DFT results

Task: estimate the r2SCAN+rVV10 result for the 99Ru Mössbauer spectrum of RuKBr6 (space group F-43m).
Answer: Ru Mössbauer isomer shift with respect to ruthenium metal -0.28 mm/s, Ru quadrupole coupling constant 0.00 mm/s, Vzz(Ru) 0.014 ×10²¹ V/m² and EFG asymmetry parameter η at the Ru site 0.00

Task: estimate the r2SCAN+rVV10 result for the 99Ru Mössbauer spectrum of RuTlKO4 (space group P-1).
Answer: Ru Mössbauer isomer shift with respect to ruthenium metal 0.38 mm/s, Ru quadrupole coupling constant -0.85 mm/s, Vzz(Ru) -11.0 ×10²¹ V/m² and EFG asymmetry parameter η at the Ru site 0.32

Q: What does r2SCAN+rVV10 give for the 99Ru Mössbauer spectrum of C15H15O2RuS (space group P-1)?
A: The Ru Mössbauer isomer shift with respect to ruthenium metal is -0.28 mm/s, the Ru quadrupole coupling constant is 0.89 mm/s, the Vzz(Ru) is 11.4 ×10²¹ V/m² and the EFG asymmetry parameter η at the Ru site is 0.88.

Task: estimate the r2SCAN+rVV10 result for the 99Ru Mössbauer spectrum of RuPr3Cl3 (space group Pnma).
Answer: Ru Mössbauer isomer shift with respect to ruthenium metal 0.18 mm/s, Ru quadrupole coupling constant -1.58 mm/s, Vzz(Ru) -20.3 ×10²¹ V/m² and EFG asymmetry parameter η at the Ru site 0.10

Q: What does r2SCAN meta-GGA give for the 99Ru Mössbauer spectrum of Ta3RuRb2O12 (space group R-3m)?
A: The Ru Mössbauer isomer shift with respect to ruthenium metal is 0.52 mm/s, the Ru quadrupole coupling constant is -1.32 mm/s, the Vzz(Ru) is -17.0 ×10²¹ V/m² and the EFG asymmetry parameter η at the Ru site is 0.00.

Q: What does r2SCAN meta-GGA give for the 99Ru Mössbauer spectrum of RuSnSr3O7 (space group I4mm)?
A: The Ru Mössbauer isomer shift with respect to ruthenium metal is -0.33 mm/s, the Ru quadrupole coupling constant is -0.36 mm/s, the Vzz(Ru) is -4.67 ×10²¹ V/m² and the EFG asymmetry parameter η at the Ru site is 0.00.

Task: estimate the r2SCAN meta-GGA result for the 99Ru Mössbauer spectrum of Zn15Ru2Y2 (space group R-3m).
Answer: Ru Mössbauer isomer shift with respect to ruthenium metal -0.49 mm/s, Ru quadrupole coupling constant 0.30 mm/s, Vzz(Ru) 3.87 ×10²¹ V/m² and EFG asymmetry parameter η at the Ru site 0.00

Q: What does r2SCAN meta-GGA give for the 99Ru Mössbauer spectrum of Ir3RuSi2 (space group Pmc2_1)?
A: The Ru Mössbauer isomer shift with respect to ruthenium metal is -0.48 mm/s, the Ru quadrupole coupling constant is 0.19 mm/s, the Vzz(Ru) is 2.45 ×10²¹ V/m² and the EFG asymmetry parameter η at the Ru site is 0.62.

Q: What does r2SCAN+rVV10 give for the 99Ru Mössbauer spectrum of ZnRuN5H13O2Cl4 (space group Cmc2_1)?
A: The Ru Mössbauer isomer shift with respect to ruthenium metal is -0.14 mm/s, the Ru quadrupole coupling constant is 0.52 mm/s, the Vzz(Ru) is 6.75 ×10²¹ V/m² and the EFG asymmetry parameter η at the Ru site is 0.06.

Task: estimate the r2SCAN meta-GGA result for the 99Ru Mössbauer spectrum of LaYRuCu (space group F-43m).
Answer: Ru Mössbauer isomer shift with respect to ruthenium metal 0.13 mm/s and Ru quadrupole coupling constant 0.00 mm/s

Q: What does r2SCAN meta-GGA give for the 99Ru Mössbauer spectrum of RuNi3V4Zr4 (space group Amm2)?
A: The Ru Mössbauer isomer shift with respect to ruthenium metal is 0.32 mm/s, the Ru quadrupole coupling constant is -0.38 mm/s, the Vzz(Ru) is -4.88 ×10²¹ V/m² and the EFG asymmetry parameter η at the Ru site is 0.88.

Q: What does r2SCAN+rVV10 give for the 99Ru Mössbauer spectrum of ZnRuBa2N (space group P4/mmm)?
A: The Ru Mössbauer isomer shift with respect to ruthenium metal is 0.02 mm/s, the Ru quadrupole coupling constant is -1.71 mm/s, the Vzz(Ru) is -22.1 ×10²¹ V/m² and the EFG asymmetry parameter η at the Ru site is 0.00.